DFT results

Calculations on an Al atom (bonded to 3 C, and to O of the surface) of intact adsorbed AlMe3 on hydroxylated α-Al2O3(0001) termination with 15.3 μ-OH/nm² (adsorbed at an areal density of 0.73/nm²) with HSE06 ΔSCF on r2SCAN+rVV10 geometries (remark: its lab check passed, but had no case like this) yield a binding energy offset of the aluminum 2p3/2 photoemission peak from the substrate's own peak of -0.62 eV. Calculations on a surface Al atom (bonded to 6 Ni and 4 Al, and to Cl of the adsorbate; 0.1 Å above the adsorbate-free surface's top heavy atom; one of 2 alike) beside reacted SiCl4 (split into Cl3Si (on Al and Ni) and Cl (on Al and Ni)) on bare NiAl(110) (coverage 1.08 per nm²) with PBEsol ΔSCF on r2SCAN+rVV10 geometries (remark: its lab check passed, but had no case like this; other products may be lower) yield a binding energy offset of the aluminum 2p3/2 photoemission peak from the substrate's own peak of 0.39 eV. With PBEsol ΔSCF on r2SCAN+rVV10 geometries, we obtain for a surface Al atom (bonded to 6 Ru and 3 Al, and to O of the adsorbate; level with the adsorbate-free surface's top heavy atom) beside intact adsorbed OH on bare RuAl(110) (coverage 1.00 per nm²) (remark: its lab check passed, but had no case like this) a binding energy offset of the aluminum 2p3/2 photoemission peak from the substrate's own peak of 0.68 eV. Calculations on a surface Al atom (bonded to 4 N, and to Mg of the adsorbate; 0.9 Å below the adsorbate-free surface's top heavy atom) beside intact adsorbed MgCp2 on bare AlN(10-10) (coverage 1.08 per nm²) with r2SCAN ΔSCF on r2SCAN+rVV10 geometries (remark: its lab check passed, but had no case like this; partly dissociated, with a bond stretched by over 18%) yield a binding energy offset of the aluminum 2p3/2 photoemission peak from the substrate's own peak of -0.09 eV, an initial-state contribution to the Al 2p3/2 core-level shift relative to the substrate peak of -0.12 eV and a final-state relaxation term in BE(Al 2p3/2) − BE(substrate Al 2p3/2) of 0.03 eV. Calculations on an Al atom (bonded to 3 C, and to O of the surface) of intact adsorbed Al2Me6 on α-cristobalite SiO2(101) surface with 4.9 single silanol groups per nm² (adsorbed at an areal density of 0.61/nm²) with r2SCAN ΔSCF on r2SCAN+rVV10 geometries (remark: not checked against measurements; partly dissociated, with a bond stretched by over 18%) yield a core-level Al 2p3/2 binding-energy shift (relative to Al bonded to 4 C in gaseous Al2Me6) of -0.53 eV, an initial-state part of the Al 2p3/2 shift (relative to Al bonded to 4 C in gaseous Al2Me6) of 0.00 eV and a final-state (screening) part of the Al 2p3/2 shift (relative to Al bonded to 4 C in gaseous Al2Me6) of -0.53 eV. With PBEsol ΔSCF on r2SCAN+rVV10 geometries, we obtain for an Al atom (bonded to 3 C, and to O of the surface) of intact adsorbed AlEt3 on 4H-SiC(0001) surface with one OH bonded to each topmost Si atom (adsorbed at an areal density of 1.02/nm²) (remark: not checked against measurements; an idealized termination) a binding-energy shift of the Al 2p3/2 photoelectron peak relative to the Al site with 3 Al–C bonds in the gas-phase AlEt3 precursor of -1.98 eV. With HSE06 ΔSCF on r2SCAN+rVV10 geometries, we obtain for an Al atom (bonded to 3 Cl, and to 3 O of the surface) of intact adsorbed AlCl3 on (111) facet of MgO, hydroxylated to 13.1 bridging OH per nm² (adsorbed at an areal density of 1.09/nm²) (remark: not checked against measurements) an Al 2p3/2 XPS peak shift in binding energy, referenced to Al with 3 bonded Cl neighbours in AlCl3 vapour of -5.48 eV.